the reaction Al(CH3CH(CH2)CH3)3(g) + Ru(tmm)(CO)3(g) → RuAl(s) + 3 CH3C(CH2)CH3(g) + 4/3 CH3CCH(g) + 3 CO(g) + 11/6 H2(g), tmm: trimethylenemethane | CCSD(T) with measured sublimation enthalpies and rev-vdW-DF2's formation energy of the solid | change in enthalpy on reaction, ΔH, at 298 K 3.84 eV
reaction Co(CO)3(NO)(g) → Co(s) + 3 CO(g) + NO(g) | ωB97M-V with measured sublimation enthalpies (remark: this method missed its lab check) | change in enthalpy on reaction, ΔH, at 298 K 0.49 eV